Computed values

[HISS] a Ga dangling bond (backed by three N) with added S near the interface of Si3N4 on the polar faces of GaN, 0.6 Å into the GaN from interface 1, the Ga face, (0001), of GaN against Si3N4 (remark: one site in one model; shallow levels aren't counted; a lower structure may be missing; the passivant also bonds to other atoms; its rebonding leaves an atom further out short of a bond): stable defect charge at E_F − E_V = 0, with E_V that of GaN = 3 e, stable charge q at the GaN conduction-band edge Fermi level position = -1 e